Calculated properties

[mTASK] ordered Sn₀.₃Si₀.₇ (Imm2): density of states within about 0.4 eV of the Fermi level = 0.050 states/eV per atom
[HSE06] SrH₄N₂ (I4₁/amd): energy of formation = -0.6 eV per atom [experimental value: formation enthalpy = -83.2 kcal/mol (298 K)]
[GAM] Al₂CoS₄ (I4₁/amd), mercury on the aluminum site, 1 out of 8 (remark: not the ground state; doubtful: the moment doesn't fit the electron count, so bands are partly filled on this k-mesh): net spin moment of the cell = 12.73 μB, largest spin moment on one atom = 2.369 μB
[PBEsol] TaNb2W3 (P4/mmm), (110) surface, 6.8 Å film: work function = 4.8 eV
[N12] Sc4C2Bi (R-3m), Pb substituting for Bi, 1 in 4: density of states within about 0.4 eV of the Fermi level = 0.612 states/eV per atom
[r2SCAN] AgPdBaSb₂ (Cmme), bismuth on the antimony site (4-fold site), 1 out of 12: lattice constant a = 6.810 Å, lattice constant b = 6.833 Å, lattice constant c = 11.13 Å, mean distance from the doped site to its 4 nearest neighbours = 2.811 Å, change in volume per atom = 0.670 %
[PBEsol] ordered In₀.₅Al₀.₅Sb (R3m), cadmium on the aluminum site, -1% biaxial strain in the (0001) plane (cubic {111}), 14.3% Cd substitution: lattice constant a = 4.440 Å, lattice constant c = 22.20 Å, mean distance from the doped site to its 4 nearest neighbours = 2.770 Å, change in volume per atom = 0.489 %
[PBEsol] VMoO5 (Cm), (010) surface, 7.4 Å film: surface energy = 0.7 J/m²
[r2SCAN+rVV10] nickel chloride (P6₃mc), selenium on the chlorine site (site 2 of 2), 1 out of 16: lattice constant a = 3.444 Å, lattice constant c = 11.53 Å, mean distance from the doped site to its 3 nearest neighbours = 2.404 Å, change in volume per atom = 0.509 %
[AM05] Cu₂Co₅Ru (P-6m2), manganese on the cobalt site (site 2 of 3), 20% Mn substitution (remark: doubtful): density of states within about 0.4 eV of the Fermi level = 1.182 states/eV per atom, spin polarisation near the Fermi level = -13.86 %, net spin moment of the cell = 4.428 μB, largest spin moment on one atom = 1.506 μB
[SevenNet-l3i5 (machine-learned potential)] GaSn₂CuO₄ (C2/m): shear modulus (Hill average) = 30.50 GPa, Young's modulus (Hill average) = 78.07 GPa, Poisson's ratio (Hill average) = 0.280, longitudinal speed of sound in a polycrystal = 4.082 km/s, transverse speed of sound in a polycrystal = 2.257 km/s, elastic Debye temperature = 303.1 K
[PBEsol] MnLaCsCl₆ (P312), indium on the manganese site, 1 out of 6: calculated widest gap near the Fermi level = 1.206 eV, calculated gap between filled and empty levels = 0.267 eV
[r2SCAN+D3(BJ)-ATM+SOC] Cd3Hg4STe6 (P1), Zn substituting for Hg (site 2 of 4), 1 in 8 (remark: doubtful: it includes the strain energy of another functional's geometry): substitution energy = -0.7 eV
[HSE06] SnMnSr₄O₈ (P4/mmm), selenium on the oxygen site (next to 1 Sn), 1 out of 16 (remark: not the ground state): net spin moment of the cell = 6 μB, largest spin moment on one atom = 2.719 μB
[HSE06] Bi₂Sr₂O₇ (Imma): calculated widest gap near the Fermi level = 1.799 eV, calculated gap between filled and empty levels = 1.799 eV
[r2SCAN] NiPtCo₂Fe₆ (P4mm): density of states within about 0.4 eV of the Fermi level = 0.535 states/eV per atom, spin polarisation near the Fermi level = -51.76 %, largest spin moment on one atom = 3.261 μB
[r2SCAN+D3(BJ)-ATM] YHOS (P2₁/m): volume = 15 Å³ per atom
[HSE06] Ga₂Ge₂O₇ (P2₁/c), chromium on the germanium site, 1 out of 8: lattice constant a = 4.997 Å, lattice constant b = 9.723 Å, lattice constant c = 5.609 Å, mean distance from the doped site to its 4 nearest neighbours = 1.755 Å, change in volume per atom = 0.193 %
[PBEsol] heazlewoodite-type trinickel diselenide, (0001) surface plane, 9.5 Å thick film: surface energy = 1.4 J/m²
[HSE06] NiScP (Pnma), (010) surface plane, 7.4 Å thick film: calculated band gap = 0.3 eV
[PET-MAD-S 1.6 (machine-learned potential)] AlRh₃ (I4/mmm): volume = 14 Å³ per atom
[PBEsol] BaMgAg, (001) film, about 9 Å thick (on the ordered crystal's own axes): calculated band gap = 0.0 eV
[GFN1-xTB (tight binding)] Ge₂Si₇C (R3m): density of states within about 0.4 eV of the Fermi level = 0.092 states/eV per atom
[r2SCAN] GdCoSi3 (I4mm), Al substituting for Si (5-fold site), 1 in 15: density of states within about 0.4 eV of the Fermi level = 0.311 states/eV per atom, spin polarisation near the Fermi level = 0.03 %, net spin moment of the cell = 34.77 μB, largest spin moment on one atom = 7.056 μB